Simulation summary

Crystal  Space group  System  Method  Valence band maximum below the vacuum level [eV]
Sr$_{2}$HfO$_{4}$  P4$_{2}$/ncm  (001) slab  DFT-r2SCAN  4.35